{"compound": "4H-silicon carbide", "system": "vanadium-on-Si substitution neighboring a C monovacancy, on the hexagonal site of C and the quasi-cubic site of Si, magnetic moment 1 μB at charge +2 and 2 μB at charge +1, metastable configuration at charge +1", "method": "HSE", "remark": "such values missed their lab check", "emission width at 0 K (electron capture at charge +2) [eV]": 0.38}